DFT results

zinc-blende cadmium telluride; r2SCAN+rVV10; ΔEf: -0.52 eV/atom; vs experiment: formation enthalpy -22.1 kcal/mol (zincblende)
GdCu₆O₈I (space group Fm3̄m); r2SCAN; calculated density: 6.60 g/cc; energy above the convex hull of competing phases: 3 meV/atom; E_coh per atom: 4.40 eV/atom; DOS at EF: 0.21 per eV per atom
V₅F₁₂ (space group C2/m); r2SCAN+U; energy above the convex hull of competing phases: 25 meV/atom
epsilon-tetramanganese nitride, double counting: fixed, kelvin: 600; PBEsol+DMFT at 600 K with a fixed double counting, paramagnetic; PM-state E_gap (DMFT): 0.0 eV; maximum persistent local moment μ_loc (one Cartesian component, paramagnetic DMFT): 3.3 μ_B; largest equal-time local moment ⟨m_z²⟩^(1/2) from dynamical mean-field theory (DMFT): 3.56 μ_B